Calculated properties

When WTi₂S₅Te [P3m1, No. 156] (on the lattice of WMo2S5Te) is calculated with rVV10, the magnetization M is 0.06 μB/atom.